hexagonal NbSi2 (P6_222), randomly distributed O interstitials, defect-to-lattice-site ratio 12.2:100 by PBEsol => smallest nearest-neighbour separation between oxygen atoms 2.31 Å, shortest O–Nb distance 2.04 Å, shortest O–Si distance 1.66 Å, smallest nearest-neighbour separation between niobium atoms 2.93 Å, shortest Nb–Si distance 2.40 Å, smallest nearest-neighbour separation between silicon atoms 2.35 Å
missing N atom near the interface of a Si4O5N2 film on Si(001), site in the amorphous Si4O5N2 film, 1.0 Å off interface 2, CN = 3 (Si) by HSE06 (remark: one site in one model; the defect moves or rebonds away from this site; this method missed its lab check) => Fermi-contact term A_iso for Si-29, atom of highest spin density, q = 0 -307.0 MHz